DFT results

With DFT (r2SCAN), we obtain for B$_{3}$Ba$_{3}$InO$_{9}$ (R$\bar{3}$) a hydrostatic pressure coefficient of the energy gap of 69.7 meV/GPa, a theoretical ∂E$_{g}$/∂(ln V) of -5.94 eV, a theoretical hydrostatic deformation potential of the lowest direct gap (dE/d ln V) of -6.38 eV and a bulk modulus of elasticity of 85.3 GPa.
With DFT (r2SCAN), we obtain for BiN$_{2}$SZr$_{4}$ (P$\bar{6}$m2) a perceptual lightness L* of 80, a CIELAB a* of 1, a b* (CIELAB color) of 5 and a chroma C* of 5.